Computed values

SiTe (space group Cmc21)
functional: r2SCAN+rVV10
net moment: 0.0 μB/atom

orthorhombic SmNiZn2 (space group Cmcm, no. 63)
functional: DFT-r2SCAN
remark: 4f moments left out
net moment: 0.0 μB/atom

rhombohedral TiFe8Ru2Si9 (space group R-3m, no. 166)
functional: DFT-PBEsol
net moment: 0.0 μB/atom

KCuO2 (space group P4/mbm)
functional: r2SCAN+U
net moment: 0.0 μB/atom